We ran DFT-PBEsol on anti-rutile dititanium nitride and found that its resistivity ρ at 300 K is 20 μΩ-cm.
We ran DFT-PBEsol on thorium digermanide [Cmmm] and found that its resistivity ρ at 300 K is 40 μΩ-cm.
We ran DFT-r2SCAN on the Ba-Zn compound BaZn [Pnma] and found that its resistivity ρ at 300 K is 124 μΩ-cm.
Experiment gives V2AlC (P63/mmc) a resistivity of 25 μΩ cm (211 MAX phase, 300 K). When 211 MAX phase vanadium aluminum carbide is calculated with DFT-r2SCAN, the resistivity ρ at 300 K is 19 μΩ-cm.
We ran DFT-r2SCAN on Zr₅Sb₃N [P6₃/mcm] and found that its resistivity ρ at 300 K is 136 μΩ-cm.
When Hf₆CN₅ [C2/m] is calculated with DFT-r2SCAN, the resistivity ρ at 300 K is 17 μΩ-cm.
We ran DFT-r2SCAN on the Fe-Ni-Al compound FeNiAl₅ [Amm2] and found that its resistivity ρ at 300 K is 50 μΩ-cm.
When the Li-Cd compound Li₃Cd [I4/mmm] is calculated with DFT-PBEsol, the resistivity ρ at 300 K is 11 μΩ-cm.
When MgTi₄N₅ (magnesium titanium nitride) [C2/m] is calculated with DFT-r2SCAN, the resistivity ρ at 300 K is 39 μΩ-cm.
We ran DFT-r2SCAN on Zr₄CuGe (zirconium copper germanide) [P4/mcc] and found that its resistivity ρ at 300 K is 104 μΩ-cm.
When the Sr-Pd-Sn compound Sr₂Pd₃Sn₅ [Ibam] is calculated with DFT-r2SCAN, the resistivity ρ at 300 K is 39 μΩ-cm.
We ran DFT-r2SCAN on the Nd-Th compound NdTh [R3̄m] and found that its resistivity ρ at 300 K is 53 μΩ-cm.
When MoCoB [Pnma] is calculated with DFT-r2SCAN, the resistivity ρ at 300 K is 40 μΩ-cm.
We ran DFT-r2SCAN on Sr₃Cu₂Ge₃ (strontium copper germanide) [Cmcm] and found that its resistivity ρ at 300 K is 87 μΩ-cm.
We ran DFT-PBEsol on LuCuAs₂ (lutetium copper arsenide) [P4/nmm] and found that its resistivity ρ at 300 K is 18 μΩ-cm.
We ran DFT-r2SCAN on marcasite-type copper diselenide and found that its resistivity ρ at 300 K is 26 μΩ-cm.
We ran DFT-PBEsol on TiNb₂C₃ (titanium niobium carbide) [P3̄m1] and found that its resistivity ρ at 300 K is 18 μΩ-cm.
We ran DFT-r2SCAN on TiV₅C₆ (titanium vanadium carbide) [C2/m] and found that its resistivity ρ at 300 K is 45 μΩ-cm.
When Zr₄Zn₂O (zirconium zinc oxide) [C2/m] is calculated with DFT-r2SCAN, the resistivity ρ at 300 K is 84 μΩ-cm.
We ran DFT-r2SCAN on the La-Sc-Pd compound LaSc₄Pd₅ [P4/mmm] and found that its resistivity ρ at 300 K is 18 μΩ-cm.
When the Y-Rh-Al compound YRhAl [Pnma] is calculated with DFT-PBEsol, the resistivity ρ at 300 K is 42 μΩ-cm.
We ran DFT-r2SCAN on Ca₂CuSi (calcium copper silicide) [Amm2] and found that its resistivity ρ at 300 K is 29 μΩ-cm.
We ran DFT-r2SCAN on Sc2HfSe4 [Cmmm] and found that its resistivity ρ at 300 K is 62 μΩ-cm.
When Er₂Ru₃Si₅ (erbium ruthenium silicide) [Ibam] is calculated with DFT-PBEsol, the resistivity ρ at 300 K is 191 μΩ-cm.
When La3Ni2B2N3 [I4/mmm] is calculated with DFT-r2SCAN, the resistivity ρ at 300 K is 28 μΩ-cm.
When Sc₄GaS₃ (scandium gallium sulfide) [I4/mmm] is calculated with DFT-r2SCAN, the resistivity ρ at 300 K is 24 μΩ-cm.
We ran DFT-r2SCAN on Ti₃Si₂ (titanium silicide) [P4/mbm] and found that its resistivity ρ at 300 K is 31 μΩ-cm.
When Ho₄H₉ (holmium hydride) [I4/mmm] is calculated with DFT-r2SCAN, the resistivity ρ at 300 K is 38 μΩ-cm.
We ran DFT-r2SCAN on Ho₂SCl₂ [R3̄m] and found that its resistivity ρ at 300 K is 92 μΩ-cm.
In the lab, TaC0.75 (alloy, γ, Fm-3m) shows a resistivity of 110.8 μΩ cm. We ran DFT-r2SCAN on Ta₄C₃ (tantalum carbide) [R3m] and found that its resistivity ρ at 300 K is 64 μΩ-cm.
When TiNb3C4 [Cmmm] is calculated with DFT-PBEsol, the resistivity ρ at 300 K is 18 μΩ-cm.
We ran DFT-r2SCAN on Sc5O6 [C2/m] and found that its resistivity ρ at 300 K is 22 μΩ-cm.